First-principles data

Within PET-MAD-S 1.6 (machine-learned potential), HfPtAuCu (I-4m2, no. 119) is found to have a volume of 15.9 Å³ per atom.